DFT results

cubic Y2O3 in Ia-3, F on O's site next to interstitial H, charge 0, atom: F with 4 Y at 2.34 to 2.55 Å and 4 O at 2.87 to 2.93 Å, part of the defect
functional: HSE06 ΔSCF on r²SCAN geometries
remark: such values missed their lab check, which had only other elements
core-level F 1s binding-energy shift (relative to F on O's site at charge +1): -0.50 eV

interstitial C at the coincidence interface of RuAl(110) with N-terminated TiN(111), one solute atom per 1.64 nm², matched at 13:21 surface cells, rotated by 11.3°, TiN strained by 1.7% and -1.2%
functional: DFT-r2SCAN
remark: not checked against measurements; an idealized interface, with no sites tried inside the TiN; the host has moments that may be an artifact
free-surface segregation energy from an interstitial site in bulk RuAl (negative if bound) (solute on the RuAl fracture surface): -1.04 eV

O-site vacancy in amorphous quaternary In–Ga–Zn–O, In:Ga:Zn = 1:3:2, mean of 3 O sites, each with 2 In + 1 Ga nearest neighbours, E_F = CBM, against ½O2
functional: DFT-HSE06
remark: a learned potential made the glass; not checked against measurements
formation energy (charge 0): 3.37 eV

InAl7N8 in Cm, In-site Hf, chemically ordered alloy
functional: DFT-r2SCAN
distance from the Hf atom to its nearest neighbour, N (charge +1): 2.01 Å
displacement of the Hf atom from the lattice site (charge +1): 0.05 Å

amorphous In-Ga-Zn oxide (In:Ga:Zn = 2:2:1), O atom (of a hydroxyl; neighbours Ga at 1.89 Å (which has 4 O), In at 2.17 Å (6 O); H at 0.994 Å; 0.99 Å from the defect) at interstitial H (charge +1; as a hydroxyl; nearest metals Ga at 2.4 Å, In at 2.5 Å, Ga at 2.7 Å, Ga at 2.8 Å and In at 3.2 Å)
functional: LAK ΔSCF on r²SCAN geometries
remark: a learned potential made the glass; without the cell's charged background, about 0.2 eV higher per unit of positive charge
core-level O 1s binding-energy shift (relative to its element's mean in the defect-free film): 1.13 eV

isolated neutral Sc–Re atom pair, lowest state found, classical two-body scattering using the repulsive portion of V(R), COM collision energy
functional: scalar-relativistic ωB97M-V
remark: not checked against measurements
momentum-transfer cross section (at 100 eV): 3.99 Å²
momentum-transfer cross section (at 300 eV): 2.60 Å²
momentum-transfer cross section (at 1000 eV): 1.48 Å²
momentum-transfer cross section (at 3000 eV): 0.789 Å²

gas-phase dissociative electron attachment e⁻ + Zn(dmae)2 → Zn(dmae)⁻ (rearranged) + dmae, dmae: 2-dimethylaminoethoxo
functional: ωB97M-V//ωB97X-D3(BJ)
remark: not checked against measurements
thermochemical threshold energy at 0 K: 2.99 eV

SiClN(CH3)2(ads) → SiN(CH3)2(ads) + Cl(ads) on Si-terminated RhSi(011) (MnP type, axes b < a < c)
functional: optB88-vdW//rev-vdW-DF2
remark: the same calculation in rev-vdW-DF2 missed its lab check; no saddle, as the path falls straight to the products
energy of the proposed path's top above the adsorbed reactant: 0.39 eV

reactant complex (RC) for MoOF4 + C6H5OH → MoO(OC6H5)F3 + HF in the gas phase, singlet; second reactant: a molecular model of a phenolic hydroxyl; surface modeled: an oxidised carbon mask, or a resist
functional: ωB97M-V//ωB97X-D3(BJ)
remark: not checked against measurements
enthalpy at 298 K relative to the separated reactants: -60.1 kJ/mol

clean α-Al2O3(0001), Al atom (in CH3Al; bonded to C, and to 3 O of the surface) of reacted AlHMe2 (split into CH3Al (on O), H (on Al) and CH3 (on Al)), surface coverage 0.73 nm⁻²
functional: HSE06 ΔSCF on r²SCAN+rVV10 geometries
remark: its lab check passed, but had no case like this; other products may be lower
core-level Al 2p3/2 binding-energy shift (relative to the substrate's own line): 0.24 eV

reaction of adsorbed NH2 with adsorbed O to form adsorbed NH and adsorbed OH on the Si-terminated (112) surface of MoSi2 in the tetragonal structure
functional: r²SCAN+rVV10//rev-vdW-DF2
remark: the same calculation in rev-vdW-DF2 missed its lab check; a much lower path may exist
activation barrier from the separately adsorbed reactants: 1.16 eV

a 2-atom Au cluster on bare monoclinic HfO2(-111), lowest form found, unreacted with the surface
functional: DFT-PBEsol
remark: the same calculation in r2SCAN+rVV10 missed its lab check
binding energy per atom against isolated adatoms (positive if bound): 1.16 eV
energy to detach one atom as an isolated adatom: 2.32 eV
energy per atom relative to the bulk metal: 1.33 eV
binding energy per atom against free atoms (positive if bound): 2.41 eV